DFT results

| crystal | space group | case | functional | result |
|---|---|---|---|---|
| TiSnO$_{4}$ | Cmmm, orthorhombic | - | DFT (PBE) | unit-cell edge length a 6.693 angstrom; unit cell dimension b 6.717 angstrom; unit-cell parameter c 3.093 angstrom; theoretical density 5.507 g/cc; average nearest-neighbor distance ⟨d$_{NN}$⟩ 1.998 angstrom; minimum atomic pair distance r$_{min}$ 1.985 angstrom |
| α-silicon nitride | - | O$_\text{N}$ center (site 4 of 4), 1 in every 16 substituted | DFT-LDA | unit-cell edge length a 7.762 angstrom; unit-cell parameter c 5.607 angstrom; avg. dopant–NN distance (3 neighbors) 1.793 angstrom; relative change in mean atomic volume 0.614 % |
| pyrite copper disulfide | - | Mn$_\text{Cu}$ center, 1 in every 8 substituted | DFT (PBE) | unit-cell edge length a 5.805 angstrom; avg. dopant–NN distance (6 neighbors) 2.343 angstrom; relative change in mean atomic volume -0.880 % |
| tetragonal lithium indium oxide | - | Ti$_\text{In}$ center, Ti doping level: 12.5% | DFT (PBEsol) | unit-cell edge length a 4.282 angstrom; unit-cell parameter c 9.543 angstrom; avg. dopant–NN distance (6 neighbors) 2.009 angstrom; relative change in mean atomic volume 0.320 % |
| PtSSe | C2/m, monoclinic | Br$_\text{S}$ center, 1 in every 12 substituted | PBE+D3(BJ) | unit-cell edge length a 11.61 angstrom; unit cell dimension b 3.682 angstrom; unit-cell parameter c 6.361 angstrom; avg. dopant–NN distance (3 neighbors) 2.629 angstrom; relative change in mean atomic volume 1.312 % |
| Li2Be2GeS | P4mm | - | DFT (PBE) | unit-cell edge length a 3.717 angstrom; unit-cell parameter c 6.106 angstrom |
| In$_{2}$AlP$_{3}$ | P$\bar{3}$m1, trigonal | Ga$_\text{Al}$ center, 1 in every 4 substituted | DFT (PBEsol) | unit-cell edge length a 3.767 angstrom; unit-cell parameter c 9.224 angstrom; avg. dopant–NN distance (6 neighbors) 2.575 angstrom; relative change in mean atomic volume 0.241 % |
| Mg$_{2}$MoN$_{2}$Cl | P$\bar{6}$m2, hexagonal | W$_\text{Mo}$ center, 1 in every 4 substituted | DFT (PBEsol) | unit-cell edge length a 3.059 angstrom; unit-cell parameter c 9.665 angstrom; avg. dopant–NN distance (6 neighbors) 2.176 angstrom; relative change in mean atomic volume 0.009 % |
| 15R-silicon carbide | - | B$_\text{C}$ center (site 1 of 5), 1 in every 20 substituted | DFT (PBE) | unit-cell edge length a 3.101 angstrom; unit-cell parameter c 38.23 angstrom; avg. dopant–NN distance (4 neighbors) 1.954 angstrom; relative change in mean atomic volume 1.101 % |
| ZrW6 | Fmmm | - | r2SCAN meta-GGA | unit-cell edge length a 3.187 angstrom; unit cell dimension b 4.559 angstrom; unit-cell parameter c 32.04 angstrom; theoretical density 17.04 g/cc; average nearest-neighbor distance ⟨d$_{NN}$⟩ 2.729 angstrom; average bond length from Zr to its 8 closest atoms 2.865 angstrom |
| WSSe | P$\bar{6}$m2, hexagonal | - | PBE+D3(BJ) | unit-cell edge length a 3.212 angstrom; unit-cell parameter c 12.45 angstrom |
| Hf$_{2}$Ti$_{5}$N$_{7}$ | C2/m, monoclinic | C$_\text{N}$ center (site 4 of 4), C doping level: 14.3% | r2SCAN meta-GGA | unit-cell edge length a 13.45 angstrom; unit cell dimension b 3.069 angstrom; unit-cell parameter c 7.541 angstrom; avg. dopant–NN distance (6 neighbors) 2.145 angstrom; relative change in mean atomic volume 0.915 % |
| ordered Rb$_{0.5}$Na$_{0.5}$H | P4/mmm, tetragonal | Sr$_\text{Rb}$ center, 1 in every 8 substituted | r2SCAN meta-GGA | unit-cell edge length a 3.889 angstrom; unit-cell parameter c 5.502 angstrom; avg. dopant–NN distance (6 neighbors) 2.506 angstrom; relative change in mean atomic volume -3.026 % |
| Ta3SbO10 | Pmm2 | F substituting for O (site 10 of 10), 5% F | DFT (PBEsol) | unit-cell edge length a 3.868 angstrom; unit cell dimension b 3.883 angstrom; unit-cell parameter c 13.10 angstrom; avg. dopant–NN distance (2 neighbors) 2.036 angstrom; relative change in mean atomic volume 1.730 % |
| eitelite Na$_{2}$MgC$_{2}$O$_{6}$ | - | Hg$_\text{Na}$ center, 1 in every 8 substituted | r2SCAN meta-GGA | unit-cell edge length a 4.963 angstrom; unit-cell parameter c 16.42 angstrom; avg. dopant–NN distance (6 neighbors) 2.666 angstrom; relative change in mean atomic volume 3.195 % |
| WAl$_{4}$ | I4/m, tetragonal | substitutional vanadium impurity at the W site, 1 in every 5 substituted | DFT (PBE) | unit-cell edge length a 6.536 angstrom; unit-cell parameter c 3.603 angstrom; avg. dopant–NN distance (12 neighbors) 2.776 angstrom; relative change in mean atomic volume -0.182 % |